Simulation summary

Compound & Symmetry & System & Method & E$_f$ [eV atom⁻¹] \\
\hline
indium(II) telluride (InTe) & - & 2D form & PET-OMAD-S+D3(BJ) (machine-learned potential) & -0.09 \\
dihafnium nitride (Hf$_2$N) & P4$_2$/mnm & - & PBEsol & -1.39 \\